First-principles data

Task: estimate the DFT (PBE) result for HfTiC2 (Pmmn) (+2.25% biaxial strain in the (010) plane).
Answer: longest C–neighbour distance in the first coordination sphere 2.364 angstrom and perpendicular strain ε_⊥ along the (010) normal -0.982 %

Q: What does DFT (PBEsol) give for Sr2TiSnO6 (I4/m) (+1.6% uniaxial strain along [001], other dimensions held)?
A: The ΔE vs. the undeformed cell is 2.762 meV/atom and the uniaxial stress σ (positive in tension) is 4.704 GPa.

Task: estimate the DFT (PBEsol) result for SnGeN2 (#160) (remark: doubtful).
Answer: conduction-band effective mass 0.37 mₑ

Task: estimate the DFT (PBEsol) result for Cd2HgSe3 (#156).
Answer: calculated density 6.430 g/cm³, mean distance to the closest neighbouring atom 2.643 angstrom, lattice constant a 4.323 angstrom, cell parameter along the c axis 10.57 angstrom and average distance from the Se site to its 4 nearest neighbors 2.646 angstrom